{"compound": "In3Al2P2Sb3", "space_group": "R3m", "system": "+3% biaxial strain in the (0001) plane", "method": "GAM", "lowest optical phonon at the zone centre (negative if imaginary) [cm⁻¹]": 32.07}
{"compound": "ordered In0.25Ga0.5Al0.25As", "space_group": "R3m, rhombohedral", "method": "r2SCAN", "lowest optical phonon at the zone centre (negative if imaginary) [cm⁻¹]": 43.20}
{"compound": "HfP2Sn3Zr4", "space_group": "Fmmm, orthorhombic", "method": "HSE06", "lowest optical phonon at the zone centre (negative if imaginary) [cm⁻¹]": -162.9}
{"compound": "CuGe3Sr", "space_group": "I4mm, tetragonal", "method": "HSE06", "lowest optical phonon at the zone centre (negative if imaginary) [cm⁻¹]": 93.67}
{"compound": "ordered Ba1.5Sr0.5HfS4", "space_group": "C2, monoclinic", "method": "HSE06", "lowest optical phonon at the zone centre (negative if imaginary) [cm⁻¹]": 48.18}
{"compound": "TaReS2Se2", "space_group": "P3m1", "method": "optB88-vdW", "lowest optical phonon at the zone centre (negative if imaginary) [cm⁻¹]": 22.94}
{"compound": "NP3Pt2", "space_group": "P2_1, monoclinic", "system": "-3% uniaxial deformation along [010]", "method": "r2SCAN", "lowest optical phonon at the zone centre (negative if imaginary) [cm⁻¹]": 117.6}
{"compound": "AlCl6Lu", "space_group": "C2, monoclinic", "method": "MACE-MPA-0+D3(BJ) (machine-learned potential)", "lowest optical phonon at the zone centre (negative if imaginary) [cm⁻¹]": 55.88}